Computed values

orthorhombic Sc$_{2}$TiIn$_{3}$ intermetallic [Cmmm]
functional: r2SCAN meta-GGA
magnetisation: 0.066 T
spin polarisation at Fermi level: -16 %

monoclinic plutonium zirconium fluoride PuZrF$_{7}$ [P2$_{1}$]
functional: r2SCAN meta-GGA
formation energy: -4.06 eV per atom

tetragonal calcium rhodium iridium silicide Ca$_{2}$Rh$_{3}$IrSi$_{4}$ [P$\bar{4}$m2]
functional: r2SCAN meta-GGA
interband ε2 (3 eV): 9.4
interband ε2 (5 eV): 5.5

tetragonal strontium calcium telluride SrCa$_{4}$Te$_{5}$ [I4/mmm]
functional: HSE06 hybrid DFT
calculated band gap: 2.30 eV

orthorhombic Sc$_{2}$O$_{2}$BrCl [Pmm2]
functional: HSE06 hybrid DFT
calculated band gap: 4.87 eV

rhombohedral barium zirconium osmium oxide Ba$_{4}$ZrOs$_{3}$O$_{12}$ [R$\bar{3}$m]
functional: r2SCAN meta-GGA
electron effective mass: 5.20 electron masses

MgZrNiRh [F-43m]
functional: r2SCAN meta-GGA
volume: 15.7 Å³ per atom

rhombohedral CrBO$_{3}$ [R$\bar{3}$c]
functional: r²SCAN+U
mean spins with what they induce (Cr): 3 μB

PdPt2Zn [P21/m]
functional: r2SCAN meta-GGA
nearest neighbours (Pd–Zn): 2.65 Å
nearest neighbours (Pt–Zn): 2.66 Å
nearest neighbours (Pt–Pt): 2.71 Å

orthorhombic gold scandium tin selenide AuScSnSe$_{3}$ [Pnma]
functional: r²SCAN+rVV10 shifted to the HSE06 gap
refractive index at 589 nm (along a): 4.44
refractive index at 589 nm (along b): 3.79
refractive index at 589 nm (along c): 4.33

rhombohedral lanthanum yttrium sulfide LaYS$_{2}$ [R3m]
functional: r2SCAN meta-GGA
electrons per atom (filled shells, La 5d): 2.2
electrons per atom (filled shells, La 4f): 0.2
band centre from the Fermi level (filled shells, La 4f): -2.87 eV
electrons per atom (filled shells, Y 4d): 2.0
electrons per atom (filled shells, S 3p): 4.6
band centre from the Fermi level (filled shells, S 3p): -4.94 eV

TiFeCoSi [F-43m]
functional: r2SCAN meta-GGA
remark: metallic, and in good metals electrons carry most of the heat
bulk over shear modulus: 1.64
longitudinal sound speed: 7.46 km/s
transverse sound speed: 4.33 km/s
mean sound speed: 4.80 km/s
Debye temperature: 632 K
minimum lattice thermal conductivity: 1.8 W/(m K)

monoclinic silver rhodium chloride AgRhCl$_{4}$ [C2/m]
functional: r²SCAN+rVV10
energy above hull: 41 meV/atom
cohesive energy: 3.18 eV/atom
density: 4.49 g/cm³

rhombohedral cesium rhenium fluoride CsReF$_{6}$ [R$\bar{3}$]
functional: r2SCAN meta-GGA
energy above hull: 0.0 meV/atom
cohesive energy: 4.35 eV/atom
density: 5.01 g/cm³
formation energy with spin-orbit coupling: -2.656 eV/atom

tetragonal La$_{2}$IrGa$_{10}$ intermetallic [I4/mmm]
functional: r2SCAN meta-GGA
mean Bader charge (La): 1.46 e
mean Bader charge (Ir): -1.44 e
mean Bader charge (Ga): -0.15 e

monoclinic rubidium thallium fluoride Rb$_{2}$TlF$_{3}$ [C2/m]
functional: HSE06 hybrid DFT
calculated band gap: 5.16 eV